monoclinic AlGa3N3P in Pm / LDA (remark: doubtful: it includes the strain energy of another functional's geometry) / formation energy referenced to the Pm phases of Al4N3P and Ga4N3P 32.16 meV atom⁻¹